Simulation summary

With r2SCAN, we obtain for La6Pd16In7 (space group Fm-3m) a mean atomic volume of 20.5 Å³ per atom.
With r2SCAN, we obtain for W3Au2C2 (space group P63/mmc) a mean atomic volume of 13.2 Å³ per atom.
With r2SCAN+rVV10, we obtain for Ag2HgSnS4 (space group Pmn21) a mean atomic volume of 24.3 Å³ per atom.
Calculations on CsZr$_3$CoP$_2$S$_2$ (space group R-3m) with PBEsol yield a bulk modulus B of 99 GPa.